{"formula": "CrMnSe4", "sg": "P2/m", "case": "2D form, 1 monolayer", "xc": "optPBE-vdW", "near-Fermi-level density of states (DOS, window half-width ≈ 0.2 eV) [states/eV per atom]": 0.434, "spin polarization near the Fermi level [%]": 75.96, "largest local spin magnetic moment μ_spin [μB]": 2.994}
{"formula": "Zr2TiIr2In3", "sg": "Amm2", "case": "(010) facet, thickness t = 6.4 Å", "xc": "DFT-r2SCAN", "near-Fermi-level density of states (DOS, window half-width ≈ 0.2 eV) [states/eV per atom]": 0.821}
{"formula": "InSb", "case": "(110) film, about 8 Å thick, with As for the outermost Sb", "xc": "WC", "near-Fermi-level density of states (DOS, window half-width ≈ 0.2 eV) [states/eV per atom]": 1.024}
{"formula": "Hf5Ru4Ni", "sg": "P4/mmm", "case": "(110) facet, thickness t = 9.0 Å", "xc": "r²SCAN+rVV10", "near-Fermi-level density of states (DOS, window half-width ≈ 0.2 eV) [states/eV per atom]": 0.679}
{"formula": "Zr3N2", "sg": "R-3c", "xc": "DFT-PBEsol", "near-Fermi-level density of states (DOS, window half-width ≈ 0.2 eV) [states/eV per atom]": 0.430}
{"formula": "Sr3Al2Ge2", "sg": "Immm", "case": "(010) facet, thickness t = 9.6 Å", "xc": "DFT-PBEsol", "near-Fermi-level density of states (DOS, window half-width ≈ 0.2 eV) [states/eV per atom]": 0.571}
{"formula": "Ag3Al", "sg": "R-3m", "case": "(11-20) surface, 5.8 Å film", "xc": "DFT-PBEsol", "remark": "doubtful", "near-Fermi-level density of states (DOS, window half-width ≈ 0.2 eV) [states/eV per atom]": 0.402}
{"formula": "Ti2Ni3Si4", "sg": "Cmce", "case": "(110) facet, thickness t = 4.7 Å", "xc": "DFT-PBEsol", "near-Fermi-level density of states (DOS, window half-width ≈ 0.2 eV) [states/eV per atom]": 0.826}
{"formula": "Ti8Ta", "sg": "I4/mmm", "case": "(110) facet, thickness t = 6.1 Å", "xc": "optPBE-vdW", "near-Fermi-level density of states (DOS, window half-width ≈ 0.2 eV) [states/eV per atom]": 2.096}
{"formula": "CaIrSn", "sg": "P4/nmm", "case": "(100) facet, thickness t = 8.8 Å", "xc": "DFT-PBEsol", "near-Fermi-level density of states (DOS, window half-width ≈ 0.2 eV) [states/eV per atom]": 0.482}
{"formula": "Sr6N2OF3", "sg": "C2/m", "case": "(010) facet, thickness t = 5.6 Å", "xc": "DFT-HSE06", "remark": "doubtful: the average over energy may be far from the value at the Fermi level itself, and can even change the other way", "near-Fermi-level density of states (DOS, window half-width ≈ 0.2 eV) [states/eV per atom]": 0.248}
{"formula": "Ir2CoNi", "sg": "I-4m2", "xc": "DFT-PBEsol", "near-Fermi-level density of states (DOS, window half-width ≈ 0.2 eV) [states/eV per atom]": 1.218, "⟨v_F⟩ [10⁵ m/s]": 3.289, "G_Hill [GPa]": 173.9, "VRH-averaged elastic modulus E [GPa]": 443.1, "elastic constant C11 [GPa]": 468.9, "elastic constant C12 [GPa]": 257.8}
{"formula": "RhPd2Cu5", "sg": "I4/mmm", "xc": "DFT-HSE06", "near-Fermi-level density of states (DOS, window half-width ≈ 0.2 eV) [states/eV per atom]": 0.400}
{"formula": "TiCuAl2", "sg": "R-3m", "case": "(11-20) facet, thickness t = 4.2 Å", "xc": "r²SCAN+D3(BJ)", "near-Fermi-level density of states (DOS, window half-width ≈ 0.2 eV) [states/eV per atom]": 0.804}
{"formula": "W4Ni3", "sg": "Cm", "case": "(010) surface, 5.3 Å film", "xc": "DFT-r2SCAN", "remark": "doubtful: the cells may differ in a second way, such as a distortion that only some of them made, so their differences needn't come from the stated change", "near-Fermi-level density of states (DOS, window half-width ≈ 0.2 eV) [states/eV per atom]": 0.945}
{"formula": "V2GaC", "sg": "R3m", "xc": "TM", "near-Fermi-level density of states (DOS, window half-width ≈ 0.2 eV) [states/eV per atom]": 0.521, "⟨v_F⟩ [10⁵ m/s]": 3.253}
{"formula": "Co2PtNiCu4", "sg": "P3m1", "xc": "HISS", "near-Fermi-level density of states (DOS, window half-width ≈ 0.2 eV) [states/eV per atom]": 0.263, "spin polarization near the Fermi level [%]": -13.21, "largest local spin magnetic moment μ_spin [μB]": 2.128}
{"formula": "Ag3Cu2", "sg": "P4mm", "case": "(110) facet, thickness t = 8.1 Å", "xc": "DFT-r2SCAN", "remark": "doubtful", "near-Fermi-level density of states (DOS, window half-width ≈ 0.2 eV) [states/eV per atom]": 0.321}
{"formula": "CoNiZnGe", "sg": "F-43m", "case": "(110) surface, 6.0 Å film", "xc": "DFT-PBEsol", "remark": "doubtful", "near-Fermi-level density of states (DOS, window half-width ≈ 0.2 eV) [states/eV per atom]": 0.622, "spin polarization near the Fermi level [%]": 1.90}
{"formula": "USbTe", "sg": "P4/nmm", "case": "(100) surface, 4.2 Å film", "xc": "DFT-PBEsol", "near-Fermi-level density of states (DOS, window half-width ≈ 0.2 eV) [states/eV per atom]": 2.535, "spin polarization near the Fermi level [%]": 94.16, "largest local spin magnetic moment μ_spin [μB]": 2.421}
{"formula": "BaAgGaGe2", "sg": "I-4m2", "case": "(100) facet, thickness t = 4.6 Å", "xc": "DFT-PBEsol", "near-Fermi-level density of states (DOS, window half-width ≈ 0.2 eV) [states/eV per atom]": 0.561}
{"formula": "BaPt4In6", "sg": "I-42m", "case": "(001) facet, thickness t = 14.9 Å", "xc": "DFT-HSE06", "near-Fermi-level density of states (DOS, window half-width ≈ 0.2 eV) [states/eV per atom]": 0.410}
{"formula": "V5Pd", "sg": "C2/m", "case": "(110) facet, thickness t = 11.4 Å", "xc": "DFT-PBEsol", "near-Fermi-level density of states (DOS, window half-width ≈ 0.2 eV) [states/eV per atom]": 0.995}
{"formula": "ZrAu3", "sg": "Pmmn", "case": "(100) facet, thickness t = 12.0 Å", "xc": "DFT-HSE06", "near-Fermi-level density of states (DOS, window half-width ≈ 0.2 eV) [states/eV per atom]": 0.470}